Calculated properties

| compound | symmetry | system | theory | remark | result |
|---|---|---|---|---|---|
| NbSiC₂ | P6₃mc | pressurized to 5 GPa | PET-OMAD-S (machine-learned potential) | - | average volume per atom 11.9 Å³/atom |
| Li₂AgP | P6₃/mmc | pressurized to 4.5 GPa | DFT (PBEsol) | - | calculated band gap 0.00 eV |
| Ba₂HgH₆ | I4/mmm | - | hybrid DFT (HSE06) | - | calculated lowest direct bandgap 2.149 eV |
| TaRuCoAl | P4mm | - | DFT (PBEsol) | - | average volume per atom 13.6 Å³/atom |
| TaNb2VC2 | Cm | - | DFT (PBE) | - | near-Fermi-level density of states (DOS, window half-width ≈ 0.2 eV) 0.381 states/eV per atom |
| W₄MoN₅ | P6̄m2 | - | DFT (PBEsol) | - | formation energy -0.35 eV atom⁻¹ |
| SrCaRu₂O₆ | P4/mmm | - | DFT (PBEsol) | doubtful: it includes the strain energy of another functional's geometry | formation energy -1.79 eV atom⁻¹ |
| BeZnSTe | Cm | +0.8% biaxial strain parallel to (001) | DFT (r2SCAN) | - | strain energy per atom 0.902 meV atom⁻¹; ⟨σ∥⟩ (tension positive) 0.943 GPa |